gas-phase reaction Ga(C$_{2}$H$_{5}$)$_{3}$ + HCOOH → Ga(C$_{2}$H$_{5}$)$_{2}$(HCOO) + C$_{2}$H$_{6}$ by ωB97X-D3(BJ) -> reaction entropy at 298 K and 1 bar -33.3 J/(mol K), zero-point contribution to the reaction enthalpy 4.2 kJ/mol
gas-phase reaction HfCpCl3 + Si(CH3)(OSiH3)3 → Hf(CH3)Cl3 + Si(OSiH3)3(cyclo[CHCHCHCHCH]), second reactant: a molecular model of a methyl; surface modeled: a low-k organosilicate by ωB97X-D3(BJ) -> reaction entropy at 298 K and 1 bar 8.8 J/(mol K), zero-point contribution to the reaction enthalpy -8.7 kJ/mol
the gas-phase protolysis MoOCl4 + HI → MoOCl3I + HCl by ωB97X-D3(BJ) -> reaction entropy at 298 K and 1 bar 12.0 J/(mol K), zero-point contribution to the reaction enthalpy 1.6 kJ/mol
bimolecular oxidative-addition reaction between Ni(PF$_{3}$)$_{3}$(g) and H$_{2}$(g) producing NiH$_{2}$(PF$_{3}$)$_{3}$(g) by ωB97X-D3(BJ) (remark: a species has a lower, rearranged form) -> reaction entropy at 298 K and 1 bar -126.9 J/(mol K), zero-point contribution to the reaction enthalpy 14.8 kJ/mol
gas-phase ligand exchange Mo(CH2CHCH2)Cp(CO)2 + Al(CH3)3 → Mo(CH2CHCH2)(CH3)(CO)2 + Al(CH3)2Cp by ωB97X-D3(BJ) -> reaction entropy at 298 K and 1 bar 38.8 J/(mol K), zero-point contribution to the reaction enthalpy -6.8 kJ/mol
gas-phase reaction HfI4 + Si(NH2)4 → Hf(NHSi(NH2)3)I3 + HI, second reactant: a molecular model of an amino group; surface modeled: silicon nitride by ωB97X-D3(BJ) (remark: the pair has a much lower bound form, so the molecule may stay on the site instead; the new group bends back onto the metal, which a surface may not allow) -> reaction entropy at 298 K and 1 bar -9.1 J/(mol K), zero-point contribution to the reaction enthalpy -10.2 kJ/mol
gas-phase protolysis MoO2Cl2 + (CH3)2NNH2 → MoO2(CH3N(CH3)NH)Cl + HCl by ωB97X-D3(BJ) -> reaction entropy at 298 K and 1 bar -32.8 J/(mol K), zero-point contribution to the reaction enthalpy -10.9 kJ/mol
gas-phase reaction NH3 + Si(OCH3)(OSiH3)3 → CH3OH + Si(NH2)(OSiH3)3, second reactant: a molecular model of a methoxy group; surface modeled: silica by ωB97X-D3(BJ) -> reaction entropy at 298 K and 1 bar 13.3 J/(mol K), zero-point contribution to the reaction enthalpy 1.1 kJ/mol
bimolecular gas-phase exchange IrCl(CO)$_{3}$ + AlH$_{3}$ → IrH(CO)$_{3}$ + AlH$_{2}$Cl by ωB97X-D3(BJ) -> reaction entropy at 298 K and 1 bar 20.6 J/(mol K), zero-point contribution to the reaction enthalpy 4.2 kJ/mol
the gas-phase protolysis Al(C2H5)3 + CH3OH → Al(C2H5)2(CH3O) + C2H6 by ωB97X-D3(BJ) -> reaction entropy at 298 K and 1 bar -6.8 J/(mol K), zero-point contribution to the reaction enthalpy 4.0 kJ/mol
homogeneous gas-phase silylation step WBr₅ + Si₂H₆ → W(SiH₃)Br₄ + SiH₃Br by ωB97X-D3(BJ) -> reaction entropy at 298 K and 1 bar 8.1 J/(mol K), zero-point contribution to the reaction enthalpy 3.5 kJ/mol
gas-phase reaction Al(CH3CH(CH3)O)(CH3)2 + Si(O)(OSiH3)2 → Al(OSi(OSiH3)2(OCH(CH3)2))(CH3)2, second reactant: a molecular model of a silanone, which is an Si=O; surface modeled: silica by ωB97X-D3(BJ) (remark: the new group bends back onto the metal, which a surface may not allow) -> reaction entropy at 298 K and 1 bar -220.4 J/(mol K), zero-point contribution to the reaction enthalpy 10.8 kJ/mol
the gas-phase oxidative addition Ru(PhEt) + SiH2Cl2 → Ru(SiH2Cl)(PhEt)Cl, PhEt: ethylbenzene by ωB97X-D3(BJ) (ωB97X-V for some structures) -> reaction entropy at 298 K and 1 bar -192.3 J/(mol K), zero-point contribution to the reaction enthalpy 8.4 kJ/mol
gas-phase abstraction Cu(iPr-amd) + OH → Cu(CH3CH(CH2)NC(CH3)NCH(CH3)CH3) + H2O, iPr-amd: N,N'-diisopropylacetamidinate by ωB97X-D3(BJ) -> reaction entropy at 298 K and 1 bar -5.6 J/(mol K), zero-point contribution to the reaction enthalpy 0.3 kJ/mol
gas-phase reaction Al(CH3)3 + cyclo[CH2SiH2CH2SiH2] → Al(CH2SiH2CH2SiH2CH3)(CH3)2, second reactant: a molecular model of a carbosilane ring of two Si; surface modeled: a low-k organosilicate by ωB97X-D3(BJ) (remark: the new group bends back onto the metal, which a surface may not allow) -> reaction entropy at 298 K and 1 bar -167.9 J/(mol K), zero-point contribution to the reaction enthalpy 12.1 kJ/mol
gas-phase reaction SiCl3(CH2CH2CH3) + Si(OH)(OSiH3)3 → SiCl2(OH)(CH2CH2CH3) + SiCl(OSiH3)3, second reactant: a molecular model of a lone silanol; surface modeled: silica by ωB97X-D3(BJ) -> reaction entropy at 298 K and 1 bar 3.7 J/(mol K), zero-point contribution to the reaction enthalpy -0.4 kJ/mol